DFT results

compound	symmetry	theory	volume [Å³/atom]
IrMoRh2	Amm2	r2SCAN	14